According to r²SCAN on HSE06 geometries, interstitial C in beta-Si3N4 in P63/m (charge 0, spin 1, about Cs symmetry, nucleus: Si with 3 N at 1.71 to 1.74 Å and 1 C at 1.86 Å, 2.35 Å from the atom with the most spin) (remark: the isotropic part lacks core polarization) has a ²⁹Si Fermi contact term of -44.2 MHz and an axial component b of the ²⁹Si hyperfine tensor (A∥ = a + 2b) of -3.80 MHz.

According to ωB97M-V/C-PCM//B3LYP-D4, the aqueous cleavage of the Si-H bond of SiH(SiH3)2-H (a cluster model of silicon) by HO2⁻ (keeping its O-O bond) (3 further explicit waters, etchant at 1 mol/L, associative path) (remark: this method missed its lab check) has a relative Gibbs energy of the pre-reactive complex (25 °C, separated reactants as zero) of 21.2 kJ/mol, a free energy of the Si–O bond-forming transition state TS1 relative to the isolated reactants at 25 °C of 24.9 kJ/mol, a G(adduct intermediate) − G(separated reactants) at 25 °C of 14.7 kJ/mol, a relative Gibbs energy of TS2 (Si-H cleavage and H transfer, 25 °C, separated reactants = 0) of 69.0 kJ/mol and a product-complex free energy at 25 °C, referenced to the free reactants of -41.5 kJ/mol.

At the LC-ωPBE-D3(BJ)/SMD//B3LYP-D4 level, the wet-etch step in which aqueous F⁻ breaks the Ge-O bond of the GeO<sub>2</sub> cluster model Ge(OH)<sub>3</sub>-OGe(OH)<sub>3</sub> (with 3 extra explicit water molecules and 1 M etchant, via an associative route other than the lowest route identified) (remark: this method missed its lab check) shows a Gibbs free energy of activation ΔG‡ at 25 °C for the greatest climb from the reactants or any previously reached minimum of 65.3 kJ/mol.

At the ωB97X-D3(BJ) level, gaseous SeBr2⁻ (doublet, anion of: selenium dibromide) shows an ω<sub>harm</sub> (mode 1 of 3, numbered by increasing wavenumber) of 57 cm⁻¹, an ω<sub>harm</sub> (mode 2 of 3, numbered by increasing wavenumber) of 158 cm⁻¹ and an ω<sub>harm</sub> (mode 3 of 3, numbered by increasing wavenumber) of 186 cm⁻¹.

According to transition-state theory on r²SCAN+rVV10, the reaction N-H* + GaMe3 → N-GaMe2* + CH4 (first ligand exchange) on Si(100)-(2×1) fully terminated by H–Si–Si–NH<sub>2</sub> dimers, all oriented the same way along the row (1.18 nm² surface cell) (remark: this method missed its lab check on barriers) has a log10 of the gas-surface reaction rate per available site (s⁻¹) at a reactant partial pressure of 1 Torr and 100 °C of -2.9, a log10 of the gas-surface reaction rate per available site (s⁻¹) at a reactant partial pressure of 1 Torr and 200 °C of -2.2, a log10 of the gas-surface reaction rate per available site (s⁻¹) at a reactant partial pressure of 1 Torr and 300 °C of -1.8, a log10 of the gas-surface reaction rate per available site (s⁻¹) at a reactant partial pressure of 1 Torr and 400 °C of -1.5, a base-10 logarithm of the forward reaction rate constant (s⁻¹) from the adsorbed complex at 100 °C of -1.5 and a base-10 logarithm of the forward reaction rate constant (s⁻¹) from the adsorbed complex at 200 °C of 1.8.

According to scalar-relativistic r²SCAN, an isolated Ca⁰–Au⁰ atom pair (lowest-lying state found, unrestricted orbitals) has a ⟨S**2⟩ at r = 0.3 Å of 0.75, a ⟨S**2⟩ at r = 0.35 Å of 0.75, a ⟨S**2⟩ at r = 0.4 Å of 0.75, a ⟨S**2⟩ at r = 0.45 Å of 0.76, a ⟨S**2⟩ at r = 0.5 Å of 3.76 and a ⟨S**2⟩ at r = 0.6 Å of 3.75.

According to HSE06 on r²SCAN geometries, a Zn atom (neighbours O at 1.98, 1.98, 2.06 and 2.15 Å; nearest metal Ga at 2.82 Å; 2.01 Å from the defect) at an O vacancy (charge +1; the missing O was bonded to 2 Ga and 1 Zn; nearest metals Ga at 1.6 Å, Zn at 2.0 Å, Ga at 2.5 Å, Zn at 2.9 Å and Ga at 3.1 Å) in amorphous Ga-Zn-O with Ga:Zn = 2:1 (remark: not checked against measurements; a learned potential made the glass; the isotropic part lacks core polarization; this form is never the stable one in HSE06) has an isotropic HFCC of ⁶⁷Zn of 43.2 MHz, a ⁶⁷Zn HFC tensor principal value of least magnitude of 38.7 MHz, a ⁶⁷Zn HFC tensor principal value of intermediate magnitude of 41.4 MHz and a largest-magnitude principal component of the zinc-67 hyperfine interaction of 49.5 MHz.

At the rev-vdW-DF2 level, Cr adatom on free-standing O-doped 1H-TaS<sub>2</sub> monolayer (one upper-face S replaced by O) (adatom binding site reached from the lower side) (remark: the spin state depends on the k-mesh) shows a local magnetic moment on the Cr atom from Hirshfeld partitioning of 2.59 μB and a total spin moment M<sub>tot</sub> of 2.61 μB.

At the r²SCAN+rVV10 on rev-vdW-DF2 geometries level, an ordered monolayer of the sulfonic acid C6H6O3S (R-SO3H → RSO3* + ½ H2, R = phenyl) on bare W(110) substrate (molecular coverage 4.04 nm⁻², 2 per periodic cell) (remark: this kind of calculation missed its lab check; such changes were mostly too negative) shows a Φ<sub>coated</sub> − Φ<sub>uncoated</sub> of -3.38 eV.

At the harmonic transition-state theory on rev-vdW-DF2 level, the reaction cyclo[C(O)CCHCH2CCHCHCH2]* + O* → cyclo[C(O)CCHCHCCHCHCH2]* + OH* on Rh(211) (remark: this method missed its lab check on barriers) shows a lg(k<sub>f</sub>/s⁻¹) at 200 °C, site-normalised, unit coverages of 2.8, a lg(k<sub>f</sub>/s⁻¹) at 300 °C, site-normalised, unit coverages of 4.5, a lg(k<sub>f</sub>/s⁻¹) at 400 °C, site-normalised, unit coverages of 5.7 and a log10 of the reverse rate constant in s⁻¹ at 300 °C, per site at unit coverages of 0.1.

At the optB88-vdW on rev-vdW-DF2 geometries level, an ordered monolayer of the carboxylic acid C5H10O2 (R-COOH → RCOO* + H*, R = butyl, H* on a surface anion) on (001) face of bare monoclinic HfO<sub>2</sub> (molecular coverage 2.53 nm⁻², 2 per periodic cell) (remark: this kind of calculation missed its lab check; such changes were mostly too negative; includes a rearrangement of the surface) shows a change in work function after coating, taken as the vacuum-level step with band bending neglected of -1.71 eV.

According to LAK on r²SCAN geometries, a Ga atom (bonded to 4 O; 3.94 Å from the defect) at interstitial H (charge -1; as H on metal; nearest metals Zn at 1.7 Å, Ga at 1.7 Å, Zn at 3.1 Å, Ga at 3.2 Å and Zn at 3.2 Å) in amorphous Ga-Zn-O with Ga:Zn = 5:1 (remark: such values missed their lab check; a learned potential made the glass; usually not the lowest form at this charge; includes a lasting rearrangement of the glass) has a ⁷¹Ga NMR quadrupolar coupling parameter C_Q of 15.7 MHz.

At the r²SCAN+rVV10 on rescaled PBEsol geometries level, (110) cleavage with Ni replacing Fe atoms at the fracture plane in Fe in #229 (Γ_Ni = 4.55 nm⁻² (1 per 4 primitive 2D cells), cell charge q = 0, cleaved between atomic planes spaced by 1.97 Å) (remark: not checked against measurements) shows a relaxed work of separation W<sub>sep</sub> (both surfaces combined) of 5.54 J/m².

At the DFT (r2SCAN) level, hcp Ru (21-31) twin boundary, W segregant (site of lowest segregation energy, one solute atom per 0.93 nm²) shows a minimum W-Ru distance from the solute of 2.48 Å, a W solute charge from Bader analysis of 0.92 e and a Voronoi volume of the W solute of 15.9 Å³.

At the r²SCAN+rVV10 level, ZrO<sub>2</sub>:La (Pca2₁, 6.25% cation-site substitution, 1.56% of O sites vacant for charge balance) (mechanically free, single Zr<sub>30</sub>La<sub>2</sub>O<sub>63</sub> SQS, monodomain, long axis as 1, polarization as 3, sign of P taken from the fluorite reference) (remark: not checked against measurements) shows an elastic tensor component C<sub>11</sub> of 340 GPa, an elastic tensor component C<sub>22</sub> of 351 GPa, an elastic tensor component C<sub>33</sub> of 351 GPa, an elastic tensor component C<sub>23</sub> of 120 GPa, an elastic tensor component C<sub>13</sub> of 106 GPa and an elastic tensor component C<sub>12</sub> of 133 GPa.

At the DD-RSH-CAM level, the point defect P<sub>i</sub> in ZnTe shows a nearest-neighbour P–Zn distance, charge state +1 of 2.27 Å and a nearest-neighbour P–Zn distance, charge state -1 of 2.27 Å.

At the ωB97M-V//r²SCAN+rVV10 level, the reaction O-H* + MoCp2H2 → O-MoH(C5H5)2* + H2 (MoCp2H2 = bis(cyclopentadienyl)dihydridomolybdenum) on amorphous Al<sub>2</sub>O<sub>3</sub> surface with an OH density of 7.2 nm⁻² (1.11 nm² surface unit cell) (remark: r2SCAN+rVV10 missed its lab check on barriers; one patch of a glass that a learned potential made; the slab has a lower form) shows a barrier height measured from the adsorbed state of 3.04 eV and a ΔE<sub>TS</sub> (vs. separated reactants) of 1.81 eV.

At the ωB97M-V//ωB97X-D3(BJ) level, the gas-phase EI fragmentation pathway AlF<sub>2</sub>Br + e⁻ → AlF<sub>2</sub> + Br⁺ + 2e⁻ (remark: not checked against measurements) shows a 0 K thermochemical limit for the reaction of 15.98 eV.

According to binary-encounter-Bethe (BEB) theory on Hartree-Fock orbitals with an ωB97M-V threshold, gaseous [CuBr]2 (name: copper monobromide dimer) (remark: not checked against measurements; Hartree-Fock's electronic state may differ from DFT's) has an electron-impact TICS at 70 eV of 12.7 Å², an electron-impact TICS at 100 eV of 12.8 Å², an electron-impact TICS at 200 eV of 11.1 Å², an electron-impact TICS at 500 eV of 7.39 Å² and an electron-impact TICS at 1000 eV of 4.78 Å².

At the HSE06 on r²SCAN+rVV10 geometries level, wurtzite Al0.67Sc0.33N with La on 4.17% of the cation sites (stress-free, one quasi-random Al30Sc16La2N48 cell) (remark: this method missed its lab check) shows a calculated band gap E<sub>g</sub> (counting any defect levels) of 4.09 eV.

At the LAK on r²SCAN geometries level, 3C-SiC (F-43m) with Sn on 0.926% of the Si sites (4.5×10²⁰ cm⁻³) (periodic array of neutral dopants, at the undoped r2SCAN lattice, no spin-orbit coupling) (remark: the same calculation in HSE06 missed its lab check) shows a calculated bandgap shift upon doping, measured between the host-like band edges of -0.006 eV.

According to r²SCAN on r²SCAN+rVV10 geometries, brookite TiO<sub>2</sub>(100) (Pbca, free-standing slab, 6 cation layers) (indexed with a = 9.2 Å, b = 5.4 Å, c = 5.1 Å, slab cell relaxed in plane, per-area values normalized to the as-cut area, no adsorbates) (remark: not checked against measurements) has a surface energy γ (mean of both faces) of 1.07 J/m² and an absolute vacuum-level difference between the two surfaces of 0.00 eV.

At the DFT (r2SCAN) level, amorphous In-Ga-Zn oxide (In:Ga:Zn = 3:1:1) (remark: a learned potential made the glass) shows a percentage of 4-coordinated In of 2 %, a percentage of 5-coordinated In of 44 %, a percentage of 6-coordinated In of 53 % and a percentage of 7-coordinated In of 1 %.

At the r²SCAN+rVV10 level, a freestanding (010)-oriented nonpolar Pbcn ZrO<sub>2</sub> thin film with a thickness of 4 cation layers (indices in the a, b, c = 5.0, 5.6, 5.2 Å setting, adsorbate-free) (remark: not checked against measurements; the Pbcn crystal isn't quite a minimum; it may have no barrier to the lower form; only metastable) shows a diagonal component of the surface stress tensor along the 5.03 Å cell edge (tension positive) of -0.19 N/m, a surface stress f<sub>⊥</sub> (perpendicular to the 5.03 Å cell edge, positive for tension) of -5.69 N/m and a surface shear stress magnitude along the 5.03 Å cell vector of 0.00 N/m.